DFT results

Formula & System & Theory & Remark & E(+1/-1) − E$_v$, 1L-WSe$_2$ [eV] \\
\hline
interstitial H defect in the near-interface region of an amorphous HfO$_2$/monolayer WSe$_2$ stack & 0.3 Å into the monolayer WSe2 from interface 1, bonded to 1 O at charge +1, bonded to 1 Hf at charge -1 & r2SCAN+rVV10 & one site in one model; its depth differs with its charge; the same calculation in HSE06 missed its lab check & 1.02 \\